compound & space group & system & theory & remark & result \\
\hline
HfZrO4 & Pc & nearest-neighbor La_Hf–Y_Hf pair, polar orthorhombic phase, Hf and Zr in alternate (001) planes, charge -1, spin 1/2, about C1 symmetry, nucleus: O with 1 O at 2.13 Å, 1 Hf at 2.19 Å, 2 Zr at 2.19 to 2.28 Å and 1 Y at 2.38 Å, 2.13 Å from the atom with the most spin & PBEsol on HSE06 geometries & this charge is never the stable one & isotropic ¹⁷O hyperfine constant A_iso -45.9 MHz; ¹⁷O dipolar hyperfine coupling T (A∥ = a_iso + 2T) -54.4 MHz; ¹⁷O NQCC -5.27 MHz; local spin population from Voronoi analysis 0.346 electrons \\
monoclinic ZrO2 & P2_1/c & nearest-neighbor Mg_Zr–Nb_Zr pair, charge -2, spin 1/2, about C1 symmetry, nucleus: O with 1 Zr at 1.98 Å, 1 Nb at 1.99 Å and 1 Mg at 2.16 Å, 1.99 Å from the atom with the most spin & r2SCAN on HSE06 geometries & in a test radical the isotropic part was over 25% off the all-electron value & isotropic ¹⁷O hyperfine constant A_iso 0.77 MHz; ¹⁷O dipolar hyperfine coupling T (A∥ = a_iso + 2T) -3.46 MHz \\
m-HfO2 & - & nearest-neighbor C_O–Sc_Hf pair, charge +1, spin 1, on the O site with 3 Hf at a mean 2.08 Å, about C1 symmetry, nucleus: O with 4 Hf at 2.16 to 2.29 Å, 2.65 Å from the atom with the most spin & PBEsol on HSE06 geometries & the ground state is unsure & isotropic ¹⁷O hyperfine constant A_iso -4.67 MHz; ¹⁷O dipolar hyperfine coupling T (A∥ = a_iso + 2T) -2.17 MHz; ¹⁷O NQCC -0.79 MHz; local spin population from Voronoi analysis 0.033 electrons \\
α-Al2O3 & R-3c & nearest-neighbor Ca_Al–Zn_Al pair, charge -1, spin 1/2, about C1 symmetry, nucleus: O with 4 Al at 1.85 to 1.98 Å, 2.58 Å from the atom with the most spin & PBEsol on HSE06 geometries & - & isotropic ¹⁷O hyperfine constant A_iso -3.28 MHz; ¹⁷O dipolar hyperfine coupling T (A∥ = a_iso + 2T) -7.25 MHz; ¹⁷O NQCC 1.81 MHz; local spin population from Voronoi analysis 0.043 electrons \\
beta-Ga2O3 & - & nearest-neighbor Ca_Ga–V_O pair, charge 0, spin 1/2, on the O site with 3 Ga at a mean 1.91 Å and the Ga site with 6 O at a mean 2.00 Å, about C1 symmetry, nucleus: O with 3 Ga at 1.83 to 1.95 Å, 1.83 Å from the atom with the most spin & r2SCAN on HSE06 geometries & this charge is never the stable one; in a test radical the isotropic part was over 25% off the all-electron value & isotropic ¹⁷O hyperfine constant A_iso -50.8 MHz; ¹⁷O dipolar hyperfine coupling T (A∥ = a_iso + 2T) -11.2 MHz \\
cubic Y2O3 & - & nearest-neighbor Hf_Y–Hf_Y pair, charge -1, spin 1/2, on the Y site with 6 O at a mean 2.28 Å and the Y site with 6 O at a mean 2.28 Å, about C1 symmetry, nucleus: O with 4 Y at 2.23 to 2.27 Å, 4.42 Å from the atom with the most spin & r2SCAN on HSE06 geometries & in a test radical the isotropic part was over 25% off the all-electron value & isotropic ¹⁷O hyperfine constant A_iso -15.4 MHz; ¹⁷O dipolar hyperfine coupling T (A∥ = a_iso + 2T) -3.61 MHz \\
alpha-quartz SiO2 & P3_221 & nearest-neighbor C_O–Zr_Si pair, charge +1, spin 1/2, about C1 symmetry, nucleus: O with 2 Si at 1.60 to 1.62 Å, 2.88 Å from the atom with the most spin & r2SCAN on HSE06 geometries & a lower, rearranged state exists; in a test radical the isotropic part was over 25% off the all-electron value & isotropic ¹⁷O hyperfine constant A_iso -7.23 MHz; ¹⁷O dipolar hyperfine coupling T (A∥ = a_iso + 2T) -4.05 MHz \\